Crystal & Symmetry & Case & Method & Remark & Result \\
\hline
Mo & Im-3m & Cl at a vacancy trap site, Cl coordinated by 9 Mo, vacancy formation energy included, Cl from HCl releasing H2 & PBEsol on rescaled r2SCAN geometries & not checked against measurements & E_sol (no ZPE) 3.57 eV; dissolution energy with r2SCAN zero-point correction 3.56 eV \\
ScRu6P4 & P-6m2 & r2SCAN structure & r2SCAN + Boltzmann transport with a constant mean free path & not checked against measurements & three-axis average of the transverse orbital MR at a field-mean free path product of 100 T nm 1.6 %; three-axis average of the transverse orbital MR at a field-mean free path product of 1000 T nm 47 %; orbital Δρ∥/ρ0 averaged over three axes at Bℓ = 100 T·nm 0.94 %; orbital Δρ∥/ρ0 averaged over three axes at Bℓ = 1000 T·nm 25 % \\
isolated slab with 5 metal-atom layers built from bulk P21/c HfO2 in the (-101) orientation & - & bare surfaces & HSE06 on r2SCAN+rVV10 geometries & not checked against measurements; the k-mesh can miss a band edge & electron affinity from the bulk CBM, averaged over both surfaces 2.18 eV \\
H2 adsorbed on a (111) rhodium surface already carrying 1.3 acetylacetonate groups per square nanometer & - & 1.57 nm² cell, acac: acetylacetonate & r2SCAN+rVV10//rev-vdW-DF2 & the same calculation in rev-vdW-DF2 missed its lab check on clean surfaces; it may split as it lands; the slab's lower magnetic state isn't used; the clean surface's cell may differ in width & shift in adsorption energy vs. the clean surface (positive if weaker) 0.01 eV \\
amorphous SiO2 film surface with an areal OH density of 4.1/nm² & - & reaction O-H* + Hf(OiPr)4 → O-Hf(OiPr)3* + iPrOH (Hf(OiPr)4 = tetraisopropoxohafnium) at a full inhibitor layer of (dimethylamino)trimethylsilane (bound by SiMe3(NMe2) + H* → SiC3H9* + C2H7N; 2.8 per nm²), 1.45 nm² surface unit cell, gas-phase pressure of 10 Pa & transition-state theory on HSE06-D3(BJ)//r2SCAN+rVV10 & not checked against measurements; one patch of a glass that a learned potential made; the slab has a lower form; with estimated vibrations & Arrhenius activation energy for reaction from the adsorbed state (250 °C) 1.37 eV; log10 of the forward rate constant from the adsorbed state (s⁻¹) at 250 °C -3.6; log10 of the reverse rate constant in s⁻¹ at 250 °C 10.2; log10 of the reactive sticking probability at 250 °C -15.8 \\
tungstenite (WS2) & P6_3/mmc & cobalt substitutional on tungsten & DD-RSH-CAM & this method missed its lab check & highest thermodynamically stable charge state 0.00 e; lowest thermodynamically stable charge state -2 e \\
amorphous HfO2 between TiN(001) electrodes with 5.2 more O per nm² & - & O atom (bonded to 1 Si at 1.66 Å and 2 Hf at 2.23 to 2.27 Å; bonded to the added Si; 2.0 Å into the amorphous HfO2 from the electrode's outer plane) at Si on Ti's site (0.9 Å outside the electrode's outer plane) in a stack & PBEsol ΔSCF on r2SCAN geometries & atoms' shifts narrowly missed their lab check; one small model of the interface; the stack has a lower, rebuilt form; includes a wider rearrangement of the stack; atoms move off their sites; the shift's zero is unsure by a few tenths of an eV & O 1s core-level shift (CLS) referenced to the average binding energy 3 to 5.5 Å from the metal in amorphous HfO2 with the defect absent 0.47 eV; initial-state part of the O 1s XPS chemical shift, measured from the mean line position 3–5.5 Å away from the metal in amorphous HfO2 with the defect absent 0.30 eV; core-hole screening contribution to the O 1s binding energy shift, referenced to the average over sites 3–5.5 Å from the metal in defect-free a-HfO2 0.17 eV \\
Cl in place of one Si atom 5.1 Å below the Si-terminated C49-TiSi2(021) surface & - & axes a < c < b & BEEF-vdW on rescaled rev-vdW-DF2 geometries & the same calculation in rev-vdW-DF2 missed its lab check on pure metals; the real surface would probably be partly covered by its own adatoms & formation energy of substitutional Cl on the Si site relative to HCl(g) − 1/2 H2(g) and Si(s) 2.93 eV \\
amorphous InGaZnO4 cooled from the melt at 3 K/ps & - & O atom (bonded to 2 In and 1 Zn; 3.79 Å from the defect) at an O vacancy holding one H (charge -1; as H on metal; the missing O was bonded to 2 Ga and 2 Zn; nearest metals Zn at 1.3 Å, Zn at 1.6 Å, Ga at 2.3 Å, In at 2.8 Å and Ga at 3.2 Å) & r2SCAN & not checked against measurements; a learned potential made the glass; it may ionize in a larger cell; metals trap two of the electrons, and in HSE06 such forms are almost never as stable as charge +1; without the cell's charged background, about 0.2 eV higher per unit of positive charge; with the core hole its sign may differ & initial-state O 1s binding energy relative to the average for oxygen in the defect-free film -0.55 eV; defect-induced initial-state shift in the O 1s binding energy of the same atom -0.12 eV \\
surface reaction N2H4(ads) → 2 NH2(ads) on Ru(0001) with 1.3 preadsorbed Cp ligands per nm² & - & lateral cell area: 1.59 nm² & RPBE//rev-vdW-DF2 & any barrier to entering the layer is left out & ETS − E(gas-phase reactant) -0.10 eV \\
Li + Bi system (two neutral atoms in free space) & - & for the lowest-energy unrestricted determinant found & scalar-relativistic LDA & unlike r2SCAN's & net unpaired electron count at an internuclear distance of 1.6 Å 0.00 \\
β-Si3N4(0001) with 6.0 NH2/nm² and 6.0 NH/nm² & - & band of the Mo-N stretch of N bonded to Mo and Si (mixed with the Si-N stretch of N bonded to Mo and Si; one mode per cell) at the reacting site after the step N-MoCl4* + NH3 → N-MoCl3(NH2)* + HCl (earlier: MoCl5 binds at N-H and loses Cl as HCl; one surface proton had also moved), A_cell = 1.5 nm² & r2SCAN+rVV10 & not checked against measurements; the product may have lower forms & infrared intensity per cell for polarization perpendicular to the surface 260 km/mol \\
zinc blende BP & - & hydrogen interstitial defect, charge state -1, free-carrier scattering neglected, defect concentration 1 × 10²⁰ cm⁻³ & HSE06 (partly with r2SCAN force constants) + T-matrix and Boltzmann transport & the same calculation in r2SCAN missed its lab check on dopants that give free carriers; from a small supercell, whose images affect the defect strongly & lattice thermal conductivity κL at 300 K with the defect modeled as a massless force-constant perturbation 325 W m-1 K-1 \\
gaseous FeCl(CO)3⁺ & - & quintet, cation of: tricarbonylchloroiron & ωB97X-D3(BJ) & - & min. Hirshfeld spin pop., single carbonyl ligand 0.05; Hirshfeld spin pop. per CO ligand (max) 0.06 \\
gaseous MoCl4(OtBu) & - & name: (tert-butoxo)tetrachloromolybdenum & binary-encounter-Bethe (BEB) theory on Hartree-Fock orbitals with an ωB97M-V threshold & not checked against measurements; its ionization threshold is unsure; Hartree-Fock's electronic state may differ from DFT's & electron-impact ionisation rate coefficient for Maxwellian electrons at kT = 2 eV 4.1e-16 m³/s; electron-impact ionisation rate coefficient for Maxwellian electrons at kT = 3 eV 3.9e-15 m³/s; electron-impact ionisation rate coefficient for Maxwellian electrons at kT = 5 eV 2.9e-14 m³/s; electron-impact ionisation rate coefficient for Maxwellian electrons at kT = 10 eV 1.7e-13 m³/s \\
CH3CH2C(a) → CH3CHC(a) + H(a) on the Pt(111) facet & - & - & RPBE//rev-vdW-DF2 & - & barrier height from the adsorbed reactant to the transition state 1.21 eV \\